| Formula | Space group | Case | Theory | Volume [Å³/atom] |
|---|---|---|---|---|
| K3BiAs6Se12 | P-3 | +1% uniaxial strain along [1-100] | PBEsol | 28 |